PET-MAD-S 1.6 (machine-learned potential) predicts that Ag2PbO2 (C2/c, no. 15) (under uniaxial strain of -1% in the [100] direction) has a ΔE vs. the undeformed cell of 0.215 meV atom⁻¹ and a stress along the uniaxial loading direction (positive for tension) of -0.385 GPa.
SCAN gives B2 AgF (under biaxial strain of +2% in the (001) plane) a ΔE vs. the undeformed cell of 3.185 meV atom⁻¹ and a mean in-plane normal stress in the tension-positive convention of 2.544 GPa.